Relaxed structures from a DFT study of these cases:
- methoxo(methyl)bis(methylcyclopentadienyl)hafnium adsorbed on dried amorphous SiO2, with strained, exposed Si and 1.4 free OH per nm²
- the reaction Hf(MeCp)2Me(OMe) → Hf(MeCp)2(OMe)* + Me* (opening one of the surface's Si-O bonds; Hf(MeCp)2Me(OMe) = methoxo(methyl)bis(methylcyclopentadienyl)hafnium) on dried amorphous SiO2, with strained, exposed Si and 1.4 free OH per nm²
- the reaction O-H* + Hf(MeCp)2Me(OMe) → O-Hf(MeCp)2Me* + MeOH (Hf(MeCp)2Me(OMe) = methoxo(methyl)bis(methylcyclopentadienyl)hafnium) on dried amorphous SiO2, with strained, exposed Si and 1.4 free OH per nm²
- the reaction O-H* + Hf(MeCp)2Me(OMe) → O-Hf(MeCp)2(OMe)* + CH4 (Hf(MeCp)2Me(OMe) = methoxo(methyl)bis(methylcyclopentadienyl)hafnium) on dried amorphous SiO2, with strained, exposed Si and 1.4 free OH per nm²

They can include metastable forms and reference structures, such as a clean host or a free molecule. Learned potentials proposed many of the starting structures, and made any amorphous part.

A slab (C14H28HfO59Si29), relaxed in r2SCAN+rVV10 with the first 34 atoms held:
131
Lattice="12.0481 0 0 -0.1842 12.0409 0 0 0 32.5" pbc="T T F"
H 6.495 8.504 6
H 1.397 2.37 6.221
H 5.891 4.253 6.189
H 11.44 11.547 6.236
O 0.269 11.59 6.618
O 0.771 2.226 6.933
O 8.161 3.645 7.092
H 10.634 4.226 7.212
Si 6.606 3.958 7.436
Si 6.571 8.685 7.449
Si 0.771 0.764 7.654
O 7.192 10.182 7.744
H 2.94 4.14 7.884
Si 9.444 3.98 8.027
O 5.941 2.668 8.148
O 7.549 7.546 8.092
O 5.076 8.57 8.086
O 2.237 0.405 8.21
O 6.488 5.182 8.481
O 9.145 0.083 8.704
O 11.695 0.874 8.784
O 9.067 5.368 8.81
O 3.884 10.753 8.875
O 9.703 2.679 8.951
Si 7.654 6.183 8.968
Si 7.948 10.878 9.001
Si 3.326 0.06 9.347
Si 10.2 1.178 9.301
Si 4.285 9.267 9.312
O 8.806 9.659 9.647
O 2.968 8.441 9.835
O 6.863 11.426 10.101
O 5.329 9.28 10.562
O 2.308 11.819 10.685
Si 2.88 4.247 9.372
O 2.95 5.844 9.55
Si 5.33 2.53 9.641
O 4.495 1.138 9.66
O 4.245 3.664 10.011
O 1.628 3.573 10.22
O 7.382 6.488 10.521
O 6.587 2.779 10.621
Si 2.878 7.035 10.61
O 10.289 1.037 10.904
Si 9.295 9.573 11.199
O 1.462 6.839 11.376
O 10.833 9.993 11.441
O 4.177 7.071 11.603
Si 7.173 11.633 11.665
Si 1.249 3.214 11.782
O 9.067 8.083 11.764
Si 7.515 2.662 11.946
O 9.069 3.2 11.875
Si 7.795 7.101 11.948
Si 5.076 8.404 11.933
O 7.819 1.076 12.02
O 11.718 2.917 12.044
O 8.357 10.598 12.024
Si 10.283 2.121 12.118
Si 2.105 0.257 12.186
O 2.107 1.896 12.249
O 6.513 7.945 12.517
O 0.408 11.822 12.509
O 1.679 4.541 12.665
O 5.937 11.453 12.681
Si 1.236 6.111 12.804
Si 11.567 10.499 12.801
O 8.199 5.952 12.985
O 4.247 9.27 13.001
O 6.729 3.276 13.183
H 4.369 4.292 13.219
O 0.547 9.324 13.246
O 2.933 11.621 13.276
O 11.769 6.148 13.376
O 10.033 1.32 13.519
O 2.067 7.102 13.83
O 10.439 10.835 13.923
H 5.214 5.669 13.974
Si 3.691 10.379 14.034
C 4.555 4.818 14.153
Si 6.242 11.91 14.246
Si 9.627 0.006 14.447
Si 1.356 8.491 14.377
O 7.845 11.554 14.502
O 6.307 1.41 14.637
H 2.556 2.718 14.569
H 3.617 5.168 14.578
Si 8.326 5.743 14.595
Si 6.689 3.087 14.881
Si 11.4 6.469 14.944
O 2.547 9.512 14.901
O 4.968 11.01 14.89
O 8.001 4.229 15.03
O 5.169 3.925 15.096
O 9.796 6.328 15.058
H 7.252 7.642 15.062
O 7.232 6.717 15.319
O 0.143 7.876 15.332
H 1.098 2.202 15.401
C 1.998 2.821 15.498
H 1.671 3.856 15.598
H 4.198 0.943 15.669
O -0.004 5.378 15.974
H 11.519 4.582 16.095
C 10.054 0.442 16.182
H 11.099 0.748 16.267
H 5.231 6.576 16.39
H 9.42 1.263 16.528
C 3.855 1.404 16.577
O 6.674 2.84 16.57
C 2.823 2.371 16.655
H 2.371 6.082 16.772
H 9.708 11.632 16.845
Hf 5.006 3.546 17.234
C 5.207 6.036 17.323
H 7.344 5.504 17.605
C 2.671 6.279 17.803
C 4.391 1.206 17.862
H 2.622 7.362 17.945
C 2.721 2.77 18.007
C 6.333 5.49 17.975
H 5.215 0.553 18.109
C 4.047 5.78 18.106
H 2.029 3.503 18.395
H 1.921 5.829 18.452
C 3.702 2.065 18.754
C 5.871 4.838 19.144
C 4.468 5.047 19.234
H 3.87 2.144 19.818
H 6.482 4.307 19.861
H 3.824 4.686 20.021

A slab (H8O58Si29), relaxed in r2SCAN+rVV10 with the first 34 atoms held:
95
Lattice="12.0481 0 0 -0.1842 12.0409 0 0 0 32.5" pbc="T T F"
H 6.495 8.504 6
H 1.397 2.37 6.221
H 5.891 4.253 6.189
H 11.44 11.547 6.236
O 0.269 11.59 6.618
O 0.771 2.226 6.933
O 8.161 3.645 7.092
H 10.634 4.226 7.212
Si 6.606 3.958 7.436
Si 6.571 8.685 7.449
Si 0.771 0.764 7.654
O 7.192 10.182 7.744
H 2.94 4.14 7.884
Si 9.444 3.98 8.027
O 5.941 2.668 8.148
O 7.549 7.546 8.092
O 5.076 8.57 8.086
O 2.237 0.405 8.21
O 6.488 5.182 8.481
O 9.145 0.083 8.704
O 11.695 0.874 8.784
O 9.067 5.368 8.81
O 3.884 10.753 8.875
O 9.703 2.679 8.951
Si 7.654 6.183 8.968
Si 7.948 10.878 9
Si 3.326 0.06 9.346
Si 10.2 1.178 9.301
Si 4.285 9.267 9.312
O 8.806 9.659 9.647
O 2.968 8.441 9.835
O 6.863 11.426 10.101
O 5.329 9.28 10.562
O 2.308 11.819 10.685
Si 2.978 4.293 9.356
O 3.065 5.885 9.525
Si 5.341 2.506 9.635
O 4.484 1.142 9.652
O 4.336 3.699 10.005
O 1.747 3.639 10.209
O 6.595 2.642 10.646
O 7.392 6.403 10.552
Si 2.864 7.042 10.606
O 10.463 1.075 10.869
O 1.408 6.805 11.282
Si 9.111 9.526 11.276
O 9.171 3.242 11.546
O 4.099 7.122 11.666
O 10.527 10.164 11.725
Si 7.07 11.622 11.682
Si 7.735 2.517 11.76
Si 1.37 3.32 11.767
O 9.016 7.995 11.784
O 8.114 0.937 11.863
Si 10.458 2.294 11.924
O 11.811 3.156 11.877
Si 7.741 7.005 12.013
Si 5.053 8.419 11.955
O 7.955 10.337 12.084
Si 2.03 0.292 12.163
O 2.093 1.931 12.232
O 6.458 7.871 12.525
O 0.316 11.906 12.499
O 5.792 11.919 12.645
O 1.783 4.628 12.678
Si 1.205 6.166 12.763
O 4.316 9.385 13.012
Si 11.336 10.755 13.01
O 8.071 5.893 13.143
O 7.214 2.974 13.191
O 10.218 1.581 13.333
O 2.828 11.635 13.254
O 11.742 6.12 13.351
O 0.22 9.546 13.558
O 1.947 7.296 13.699
Si 3.612 10.435 14.022
O 10.255 11.319 14.143
Si 9.331 0.516 14.227
Si 6.262 0.077 14.279
O 7.694 11.704 14.32
Si 1.202 8.578 14.417
Si 7.535 2.647 14.752
Si 8.26 5.686 14.764
Si 11.403 6.347 14.95
O 2.472 9.557 14.867
O 4.857 11.166 14.866
O 6.255 1.573 14.984
O 9.797 6.159 15.099
O 8.815 1.74 15.238
O 7.843 4.169 15.277
O 0.102 7.78 15.379
H 7.303 7.574 15.486
O 7.235 6.623 15.594
O 0.004 5.177 15.865
H 0.84 5.358 16.297

A slab (C13H24HfO58Si29), relaxed in r2SCAN+rVV10 with the first 34 atoms held:
125
Lattice="12.0481 0 0 -0.1842 12.0409 0 0 0 32.5" pbc="T T F"
H 6.495 8.504 6
H 1.397 2.37 6.221
H 5.891 4.253 6.189
H 11.44 11.547 6.236
O 0.269 11.59 6.618
O 0.771 2.226 6.933
O 8.161 3.645 7.092
H 10.634 4.226 7.212
Si 6.606 3.958 7.436
Si 6.571 8.685 7.449
Si 0.771 0.764 7.654
O 7.192 10.182 7.744
H 2.94 4.14 7.884
Si 9.444 3.98 8.027
O 5.941 2.668 8.148
O 7.549 7.546 8.092
O 5.076 8.57 8.086
O 2.237 0.405 8.21
O 6.488 5.182 8.481
O 9.145 0.083 8.704
O 11.695 0.874 8.784
O 9.067 5.368 8.81
O 3.884 10.753 8.875
O 9.703 2.679 8.951
Si 7.654 6.183 8.968
Si 7.948 10.878 9
Si 3.326 0.06 9.346
Si 10.2 1.178 9.301
Si 4.285 9.267 9.312
O 8.806 9.659 9.647
O 2.968 8.441 9.835
O 6.863 11.426 10.101
O 5.329 9.28 10.562
O 2.308 11.819 10.685
Si 2.979 4.289 9.355
O 3.059 5.881 9.525
Si 5.341 2.505 9.634
O 4.483 1.142 9.652
O 4.339 3.699 10.006
O 1.749 3.618 10.197
O 6.599 2.631 10.639
O 7.398 6.401 10.554
Si 2.861 7.04 10.604
O 10.452 1.071 10.87
O 1.404 6.813 11.276
Si 9.113 9.527 11.275
O 9.168 3.239 11.553
O 4.102 7.116 11.66
O 10.527 10.172 11.715
Si 7.067 11.618 11.683
Si 7.729 2.517 11.763
Si 1.372 3.316 11.759
O 9.018 7.997 11.784
O 8.106 0.936 11.888
Si 10.456 2.29 11.926
O 11.813 3.144 11.874
Si 7.747 7.004 12.015
Si 5.053 8.412 11.953
O 7.957 10.337 12.085
Si 2.028 0.291 12.161
O 2.097 1.931 12.24
O 6.46 7.866 12.525
O 0.308 11.924 12.498
O 5.785 11.906 12.644
O 1.781 4.631 12.651
Si 1.198 6.165 12.754
O 4.313 9.371 13.015
Si 11.333 10.763 13.002
O 7.192 2.99 13.184
O 8.084 5.899 13.151
O 2.822 11.621 13.246
O 10.221 1.585 13.34
O 11.732 6.119 13.326
O 0.231 9.564 13.538
O 1.937 7.298 13.689
Si 3.603 10.42 14.021
O 10.243 11.318 14.131
Si 9.32 0.514 14.221
Si 6.253 0.066 14.277
O 7.684 11.696 14.33
Si 1.182 8.573 14.406
Si 7.508 2.651 14.741
H 2.767 3.251 14.788
Si 8.28 5.681 14.769
Si 11.436 6.305 14.943
O 2.461 9.547 14.868
O 4.85 11.153 14.865
O 6.236 1.568 14.975
H 0.319 1.969 14.995
O 9.819 6.116 15.122
O 8.792 1.745 15.221
H 3.335 4.867 15.182
O 7.832 4.166 15.282
O 0.058 7.795 15.345
H 2.985 1.16 15.393
H 7.31 7.574 15.459
C 3.047 3.905 15.618
O 7.261 6.627 15.604
O 0.152 5.196 15.784
H 3.578 7.081 15.994
C 0.387 2.046 16.072
H 3.947 3.479 16.074
C 2.688 0.873 16.401
H 2.278 11.843 16.393
H 10.513 3.022 16.606
H 4.8 6.006 16.671
C 1.494 1.634 16.863
C 11.454 2.599 16.923
C 4 6.699 16.925
Hf 1.334 4.199 17.033
H 3.545 1.024 17.057
H 4.453 7.546 17.449
H 1.173 7.337 17.471
C 2.963 6.063 17.789
C 1.645 6.52 17.995
C 1.199 1.977 18.199
C 11.958 2.578 18.241
C 3.154 4.945 18.647
H 4.061 4.361 18.717
H 1.843 1.787 19.044
C 1.022 5.699 18.97
H 11.451 2.937 19.124
H 0.015 5.806 19.343
C 1.975 4.742 19.393
H 1.816 3.978 20.138

A slab (C13H24HfO58Si29), relaxed in r2SCAN+rVV10 with the first 34 atoms held:
125
Lattice="12.0481 0 0 -0.1842 12.0409 0 0 0 32.5" pbc="T T F"
H 6.495 8.504 6
H 1.397 2.37 6.221
H 5.891 4.253 6.189
H 11.44 11.547 6.236
O 0.269 11.59 6.618
O 0.771 2.226 6.933
O 8.161 3.645 7.092
H 10.634 4.226 7.212
Si 6.606 3.958 7.436
Si 6.571 8.685 7.449
Si 0.771 0.764 7.654
O 7.192 10.182 7.744
H 2.94 4.14 7.884
Si 9.444 3.98 8.027
O 5.941 2.668 8.148
O 7.549 7.546 8.092
O 5.076 8.57 8.086
O 2.237 0.405 8.21
O 6.488 5.182 8.481
O 9.145 0.083 8.704
O 11.695 0.874 8.784
O 9.067 5.368 8.81
O 3.884 10.753 8.875
O 9.703 2.679 8.951
Si 7.654 6.183 8.968
Si 7.948 10.878 9
Si 3.326 0.06 9.346
Si 10.2 1.178 9.301
Si 4.285 9.267 9.312
O 8.806 9.659 9.647
O 2.968 8.441 9.835
O 6.863 11.426 10.101
O 5.329 9.28 10.562
O 2.308 11.819 10.685
Si 2.981 4.287 9.354
O 3.064 5.879 9.522
Si 5.341 2.502 9.633
O 4.483 1.141 9.651
O 4.34 3.697 10.007
O 1.749 3.615 10.192
O 6.601 2.622 10.636
O 7.396 6.399 10.554
Si 2.863 7.039 10.599
O 10.445 1.067 10.871
O 1.402 6.816 11.26
Si 9.112 9.524 11.274
O 9.162 3.235 11.557
O 4.101 7.113 11.657
O 10.529 10.164 11.716
Si 7.064 11.614 11.684
Si 7.724 2.514 11.766
Si 1.365 3.316 11.753
O 9.016 7.994 11.784
O 8.103 0.933 11.903
Si 10.452 2.287 11.927
O 11.807 3.144 11.864
Si 7.744 7.003 12.015
Si 5.051 8.411 11.951
O 7.957 10.335 12.084
Si 2.024 0.288 12.162
O 2.087 1.929 12.238
O 6.457 7.865 12.525
O 0.306 11.914 12.499
O 1.765 4.636 12.641
O 5.78 11.899 12.642
Si 1.187 6.171 12.737
O 4.305 9.37 13.011
Si 11.329 10.757 13.006
O 7.176 2.994 13.181
O 8.082 5.898 13.152
O 10.226 1.584 13.344
O 11.713 6.143 13.291
O 2.816 11.62 13.253
O 0.218 9.558 13.558
O 1.93 7.296 13.679
Si 3.596 10.415 14.022
O 10.232 11.315 14.127
Si 9.311 0.513 14.213
Si 6.246 0.059 14.276
O 7.677 11.69 14.333
Si 1.178 8.562 14.412
Si 7.492 2.651 14.737
H 2.768 3.224 14.668
Si 8.28 5.676 14.769
Si 11.437 6.29 14.915
O 2.459 9.536 14.87
O 4.845 11.145 14.864
O 6.224 1.563 14.97
H 0.503 1.837 14.951
H 3.417 4.805 15.108
O 9.824 6.097 15.121
O 8.778 1.745 15.209
O 7.818 4.164 15.281
O 0.065 7.768 15.353
H 3.136 1.107 15.533
C 3.081 3.843 15.513
H 7.348 7.579 15.477
O 7.273 6.632 15.608
O 0.172 5.151 15.698
C 0.504 1.971 16.025
H 3.956 3.358 15.955
H 10.594 2.953 16.391
C 2.793 0.852 16.535
H 2.405 11.818 16.559
H 5.033 5.472 16.703
H 2.75 7.054 16.693
C 11.515 2.553 16.784
C 1.564 1.61 16.902
Hf 1.38 4.175 16.935
H 3.613 1.045 17.228
C 2.493 6.387 17.504
C 4.802 5.225 17.738
H 5.132 4.203 17.93
H 0.4 6.962 17.983
C 11.936 2.601 18.131
C 3.356 5.404 18.053
C 1.18 2.01 18.201
C 1.26 6.344 18.192
H 5.403 5.889 18.367
H 11.363 2.982 18.962
H 1.763 1.86 19.097
C 2.624 4.721 19.05
C 1.329 5.302 19.141
H 3.007 3.922 19.667
H 0.55 5.016 19.831

A slab (C13H24HfO59Si29), relaxed in r2SCAN+rVV10 with the first 34 atoms held:
126
Lattice="12.0481 0 0 -0.1842 12.0409 0 0 0 32.5" pbc="T T F"
H 6.495 8.504 6
H 1.397 2.37 6.221
H 5.891 4.253 6.189
H 11.44 11.547 6.236
O 0.269 11.591 6.618
O 0.771 2.226 6.933
O 8.161 3.645 7.092
H 10.633 4.226 7.212
Si 6.606 3.958 7.436
Si 6.571 8.685 7.449
Si 0.771 0.764 7.654
O 7.192 10.182 7.744
H 2.94 4.14 7.884
Si 9.444 3.98 8.027
O 5.941 2.668 8.148
O 7.549 7.546 8.092
O 5.076 8.57 8.086
O 2.237 0.405 8.21
O 6.488 5.182 8.481
O 9.145 0.083 8.704
O 11.695 0.874 8.784
O 9.067 5.368 8.81
O 3.884 10.753 8.875
O 9.703 2.679 8.951
Si 7.654 6.183 8.968
Si 7.948 10.878 9.001
Si 3.326 0.06 9.347
Si 10.2 1.178 9.301
Si 4.285 9.267 9.312
O 8.806 9.659 9.647
O 2.968 8.441 9.835
O 6.863 11.426 10.101
O 5.329 9.28 10.562
O 2.308 11.819 10.685
Si 2.978 4.294 9.35
O 3.065 5.885 9.528
Si 5.339 2.506 9.634
O 4.485 1.141 9.651
O 4.33 3.696 10.007
O 1.735 3.628 10.177
O 6.589 2.645 10.65
O 7.394 6.401 10.554
Si 2.856 7.043 10.607
O 10.455 1.071 10.87
O 1.395 6.811 11.268
Si 9.111 9.528 11.277
O 9.167 3.243 11.542
Si 1.365 3.32 11.736
O 4.093 7.122 11.668
O 10.525 10.171 11.725
Si 7.066 11.622 11.683
Si 7.731 2.519 11.761
O 9.013 7.998 11.785
O 8.108 0.939 11.868
Si 10.453 2.293 11.921
O 11.809 3.15 11.867
Si 7.742 7.005 12.015
Si 5.049 8.418 11.955
O 7.953 10.338 12.085
Si 2.029 0.297 12.161
O 2.098 1.939 12.213
O 6.453 7.864 12.529
O 0.309 11.928 12.495
O 1.783 4.632 12.635
O 5.787 11.92 12.644
Si 1.19 6.168 12.75
O 4.317 9.386 13.015
Si 11.342 10.762 13.006
O 7.218 2.981 13.196
O 8.076 5.898 13.151
O 10.21 1.59 13.335
O 11.736 6.096 13.343
O 2.823 11.637 13.253
O 0.243 9.568 13.543
O 1.938 7.301 13.676
H 4.324 3.952 13.9
Si 3.603 10.434 14.023
O 10.256 11.325 14.141
Si 9.327 0.515 14.223
Si 6.255 0.076 14.278
O 7.689 11.704 14.319
Si 1.192 8.57 14.414
H 1.539 3.09 14.598
H 3.662 5.448 14.554
Si 7.535 2.645 14.755
C 4.144 4.506 14.824
Si 8.282 5.68 14.769
O 2.469 9.551 14.866
O 4.852 11.165 14.866
O 6.254 1.574 14.984
Si 11.438 6.302 14.962
O 9.814 6.131 15.119
O 8.815 1.733 15.245
O 7.852 4.162 15.29
H 5.108 4.757 15.268
O 0.06 7.796 15.336
H 7.211 7.545 15.384
C 2.095 3.047 15.519
O 7.246 6.611 15.602
C 3.322 3.697 15.775
O 0.125 5.204 15.839
H 3.978 7.658 16.177
C 1.677 2.371 16.694
H 0.778 1.781 16.8
O 2.622 6.332 16.948
C 3.651 3.43 17.131
H 4.684 6.322 17.101
C 3.834 7.012 17.051
Hf 1.497 4.789 17.251
H 4.537 3.791 17.636
H 10.464 7.071 17.642
C 2.658 2.594 17.686
H 3.85 7.645 17.947
H 11.9 8.039 17.985
H 10.53 4.434 18.254
C 11.221 7.292 18.395
H 2.648 2.203 18.691
C 11.459 4.725 18.723
C 11.946 6.056 18.816
C 0.355 3.857 19.303
H 10.704 7.737 19.25
H 0.268 2.785 19.38
C 1.155 5.995 19.456
C 1.453 4.643 19.745
H 1.8 6.839 19.65
H 2.344 4.279 20.234

A slab (C13H24HfO59Si29), relaxed in r2SCAN+rVV10 with the first 34 atoms held:
126
Lattice="12.0481 0 0 -0.1842 12.0409 0 0 0 32.5" pbc="T T F"
H 6.495 8.504 6
H 1.397 2.37 6.221
H 5.891 4.253 6.189
H 11.44 11.547 6.236
O 0.269 11.59 6.618
O 0.771 2.226 6.933
O 8.161 3.645 7.092
H 10.634 4.226 7.212
Si 6.606 3.958 7.436
Si 6.571 8.685 7.449
Si 0.771 0.764 7.654
O 7.192 10.182 7.744
H 2.94 4.14 7.884
Si 9.444 3.98 8.027
O 5.941 2.668 8.148
O 7.549 7.546 8.092
O 5.076 8.57 8.086
O 2.237 0.405 8.21
O 6.488 5.182 8.481
O 9.145 0.083 8.704
O 11.695 0.874 8.784
O 9.067 5.368 8.81
O 3.884 10.753 8.875
O 9.703 2.679 8.951
Si 7.654 6.183 8.968
Si 7.948 10.878 9.001
Si 3.326 0.06 9.347
Si 10.2 1.178 9.301
Si 4.285 9.267 9.312
O 8.806 9.659 9.647
O 2.968 8.441 9.835
O 6.863 11.426 10.101
O 5.329 9.28 10.562
O 2.308 11.819 10.685
Si 2.973 4.291 9.357
O 3.047 5.883 9.532
Si 5.34 2.508 9.635
O 4.483 1.144 9.654
O 4.336 3.702 10.005
O 1.747 3.62 10.203
O 6.594 2.646 10.647
O 7.396 6.403 10.552
Si 2.856 7.043 10.611
O 10.459 1.075 10.87
O 1.405 6.818 11.296
Si 9.115 9.528 11.275
O 9.171 3.243 11.552
O 4.101 7.117 11.663
O 10.529 10.176 11.716
Si 7.072 11.622 11.681
Si 7.733 2.519 11.761
Si 1.376 3.32 11.768
O 9.02 7.998 11.784
O 8.111 0.94 11.865
Si 10.458 2.292 11.926
O 11.818 3.144 11.888
Si 7.747 7.005 12.013
Si 5.055 8.413 11.952
O 7.959 10.339 12.084
Si 2.035 0.295 12.161
O 2.11 1.936 12.243
O 6.461 7.867 12.525
O 0.314 11.933 12.497
O 5.796 11.915 12.647
O 1.786 4.634 12.661
Si 1.2 6.167 12.776
O 4.319 9.372 13.017
Si 11.345 10.766 12.998
O 8.075 5.892 13.143
O 7.205 2.975 13.193
O 2.837 11.625 13.238
O 10.215 1.583 13.338
O 11.738 6.12 13.356
O 0.253 9.567 13.516
O 1.945 7.3 13.708
Si 3.613 10.426 14.019
O 10.263 11.317 14.138
Si 9.34 0.51 14.233
Si 6.27 0.064 14.28
H 4.187 3.369 14.294
H 4.108 5.142 14.301
O 7.702 11.697 14.325
Si 1.191 8.586 14.409
Si 7.536 2.643 14.75
Si 8.272 5.688 14.764
H 0.399 2.095 14.898
C 4.053 4.249 14.935
O 2.468 9.563 14.869
O 4.866 11.151 14.863
O 6.259 1.562 14.988
Si 11.417 6.34 14.968
H 3.048 1.416 15.137
O 9.792 6.179 15.112
O 8.814 1.735 15.24
O 7.86 4.162 15.28
O 0.055 7.832 15.347
H 7.243 7.549 15.45
O 2.834 4.191 15.603
H 4.89 4.291 15.645
O 7.214 6.6 15.589
H 3.463 6.946 15.807
O 0.08 5.25 15.862
C 0.496 2.13 15.975
H 2.817 0.037 16.22
C 2.885 1.128 16.175
H 10.601 3.011 16.609
H 3.766 1.422 16.747
C 1.638 1.738 16.715
H 4.82 6.502 16.833
C 3.827 6.95 16.836
C 11.565 2.611 16.882
Hf 1.451 4.263 16.939
H 3.929 7.995 17.142
H 1.005 7.354 17.576
C 2.905 6.226 17.763
C 1.563 6.556 18.04
C 1.373 2.016 18.074
C 0.056 2.546 18.178
H 4.178 4.576 18.548
C 3.222 5.081 18.543
H 2.05 1.815 18.89
C 1.052 5.638 18.993
H 11.614 2.856 19.088
C 2.091 4.739 19.321
H 0.055 5.642 19.408
H 2.029 3.932 20.032

A slab (C14H28HfO59Si29), relaxed in r2SCAN+rVV10 with the first 34 atoms held:
131
Lattice="12.0481 0 0 -0.1842 12.0409 0 0 0 32.5" pbc="T T F"
H 6.495 8.504 6
H 1.397 2.37 6.221
H 5.891 4.253 6.189
H 11.44 11.547 6.236
O 0.269 11.59 6.618
O 0.771 2.226 6.933
O 8.161 3.645 7.092
H 10.634 4.226 7.212
Si 6.606 3.958 7.436
Si 6.571 8.685 7.449
Si 0.771 0.764 7.654
O 7.192 10.182 7.744
H 2.94 4.14 7.884
Si 9.444 3.98 8.027
O 5.941 2.668 8.148
O 7.549 7.546 8.092
O 5.076 8.57 8.086
O 2.237 0.405 8.21
O 6.488 5.182 8.481
O 9.145 0.083 8.704
O 11.695 0.874 8.784
O 9.067 5.368 8.81
O 3.884 10.753 8.875
O 9.703 2.679 8.951
Si 7.654 6.183 8.968
Si 7.948 10.878 9
Si 3.326 0.06 9.346
Si 10.2 1.178 9.301
Si 4.285 9.267 9.312
O 8.806 9.659 9.647
O 2.968 8.441 9.835
O 6.863 11.426 10.101
O 5.329 9.28 10.562
O 2.308 11.819 10.685
Si 2.951 4.282 9.364
O 3.047 5.876 9.536
Si 5.339 2.511 9.636
O 4.49 1.139 9.655
O 4.308 3.684 10.007
O 1.711 3.642 10.224
O 7.37 6.438 10.539
O 6.6 2.696 10.629
Si 2.868 7.042 10.608
O 10.432 1.059 10.891
Si 9.177 9.529 11.238
O 1.417 6.826 11.298
O 10.668 10.072 11.509
O 9.189 3.228 11.607
O 4.112 7.119 11.663
Si 7.125 11.62 11.68
Si 7.722 2.55 11.765
Si 1.343 3.302 11.785
O 9.036 8.008 11.77
O 8.072 0.978 11.865
Si 10.426 2.221 12.025
O 11.803 3.066 11.959
Si 7.749 7.046 11.982
Si 5.051 8.428 11.952
O 8.077 10.383 12.074
Si 2.051 0.306 12.157
O 2.131 1.942 12.239
O 0.33 11.929 12.45
O 6.466 7.9 12.539
O 1.736 4.626 12.69
O 5.843 11.807 12.658
Si 1.186 6.17 12.762
Si 11.368 10.712 12.833
O 4.295 9.368 13.018
O 8.083 5.918 13.087
O 7.165 3.055 13.168
O 11.704 6.175 13.313
O 2.839 11.648 13.259
O 0.302 9.536 13.404
O 10.157 1.597 13.488
O 1.939 7.262 13.739
O 10.193 11.194 13.826
Si 3.62 10.442 14.023
Si 6.291 0.056 14.274
Si 1.204 8.599 14.362
O 7.719 11.732 14.432
Si 9.455 0.442 14.482
Si 7.396 2.722 14.738
Si 8.231 5.756 14.703
O 6.141 1.592 14.854
Si 11.375 6.418 14.906
H 6.808 7.45 14.885
O 2.462 9.569 14.864
O 4.869 11.146 14.877
O 9.784 6.143 15.105
O 7.751 4.271 15.225
O 0.036 7.879 15.321
O 8.619 1.837 15.369
O 7.267 6.826 15.455
H 0.174 0.131 15.675
H 8.693 9.949 15.728
O 0.068 5.293 15.818
O 10.185 0.294 16.021
H 11.193 10.629 15.956
H 0.915 5.532 16.197
C 11.251 11.675 16.247
H 10.216 3.867 16.341
C 8.785 9.644 16.771
H 8.134 8.776 16.903
H 9.806 9.308 16.949
H 6.82 3.365 17.1
H 6.296 11.181 17.13
H 11.993 2.069 17.174
C 10.231 3.41 17.313
H 11.476 11.748 17.308
H 6.038 1.802 17.36
Hf 8.899 1.311 17.6
C 6.88 2.428 17.662
C 8.383 10.709 17.734
C 11.161 2.442 17.752
C 7.12 11.329 17.814
H 8.495 4.332 18.34
C 9.323 3.643 18.361
H 6.697 2.729 18.7
C 9.151 11.183 18.828
C 7.25 0.045 19.017
C 10.835 2.056 19.071
H 10.156 10.868 19.065
H 0.219 0.484 19.405
H 6.395 0.59 19.378
C 9.673 2.792 19.437
C 8.313 11.991 19.647
C 11.656 1.19 19.969
H 9.175 2.747 20.394
H 8.767 0.394 20.591
H 0.292 1.811 20.555
H 11.046 0.627 20.676
